As₁₄Be₂Te₁₉ (P1, triclinic), near configuration by r2SCAN+D3(BJ) -> shortest Be–Be distance 4.253 Å
BeTe₉Zn₈ (Cm, monoclinic), middle dopant–dopant configuration by HSE06 -> shortest Be–Be distance 6.095 Å
BeRu₄Sn₇ (Cm, monoclinic), middle dopant–dopant configuration by r2SCAN -> shortest Be–Be distance 3.031 Å
Mn4BeSn7 (Immm), middle pair by PBEsol -> shortest Be–Be distance 4.336 Å